Calculated properties

Q: What does DFT (r2SCAN) give for V_N^{0} in TaNbCN [Pmm2, no. 25] (32 atoms per supercell)?
A: The DOS within ~0.4 eV of EF is 0.484 states/eV per atom.

Q: What does PBE+D3(BJ) give for BiSbSeTe2 [R3m]?
A: The second-order elastic constant C33 is 51.21 GPa, the second-order elastic constant C44 is 35.92 GPa and the ν (Hill average) is 0.243.

Q: What does PBEsol+D3 give for MgSn3O4 [Amm2, no. 38]?
A: The mean atomic volume is 16.9 A^3/atom.

Task: estimate the DFT (PBE) result for V_Zn^{0} (4-fold site) in ZnSiO3 [Cm, no. 8] (40 atoms per supercell) (remark: doubtful: the cells may differ in a second way, such as a distortion that only some of them made, so their differences needn't come from the stated change).
Answer: average outward displacement of the defect's nearest neighbors -0.144 Å and max. displacement of host atoms 0.711 Å